{"formula": "MgZn3Se4", "sg": "P-43m", "case": "Er on Mg's site, an ordered alloy", "xc": "DD-RSH-CAM", "distance between Er and its nearest neighbor Se in the +1 charge state [Å]": 2.68, "off-center displacement of Er (charge state +1) [Å]": 0.01}